First-principles data

r2SCAN gives PPr₂Si (Cmcm) a formation energy of -1.28 eV atom⁻¹.

r2SCAN gives CRhV₂ (P6₃/mmc) a formation energy of -0.55 eV atom⁻¹.

r2SCAN gives GaGe₃Ni₂ (P4̄m2) a formation energy of -0.20 eV atom⁻¹.

r2SCAN predicts that AuInZr (F4̄3m) has a formation energy of -0.61 eV atom⁻¹.

r2SCAN gives AlCoEr (Amm2) a formation energy of -0.38 eV atom⁻¹.

r2SCAN predicts that AsMn₃ (Cmcm) has a formation energy of -0.28 eV atom⁻¹.

r2SCAN+rVV10 gives ordered LiTe₀.₅S₁.₅ (P2₁/c) a formation energy of -0.81 eV atom⁻¹.

r2SCAN gives As₂Mg (I4₁22) a formation energy of -0.42 eV atom⁻¹.